Within PBE, the (11-20) CuPt-ordered InP0.5As0.5 surface (thickness t = 6.4 Å) is found to have a computed VBM–CBM gap of 0.6 eV. Within PBE, ordered ZnS0.5Se0.5 (P3m1) is found to have a cell volume per atom of 22 Å^3/atom.